r2SCAN run on orthorhombic Sr2SbF [Cmcm] finished: volume = 28.9 Å³/atom
r2SCAN run on triclinic Hf2AgBO6 [P-1] finished: volume = 11.6 Å³/atom